Simulation summary

With HSE06+D3(BJ), we obtain for triclinic C8H6N2O2Se4 [P-1, no. 2] (biaxial ε∥ = -0.8%, (100) plane) (remark: doubtful) an average electron effective mass of 0.72 m₀.
With r2SCAN+rVV10+SOC, we obtain for GaOBr [Pmmn] an average volume per atom of 17.5 Å3/atom.
Calculations on Hf3InP [Cmcm] (+0.8% uniaxial strain along [010]) with GGA-PBEsol yield a density of states N(E) averaged over approximately EF ± 0.2 eV of 0.690 states/eV per atom, a strain energy of 0.208 meV/atom and a σ_uniaxial (tensile > 0) of 0.528 GPa.
Calculations on orthorhombic Ga2STe2 [Imm2, no. 44] (biaxial ε∥ = -1.5%, (100) plane) with HSE06 yield a theoretical energy band gap of 2.21 eV.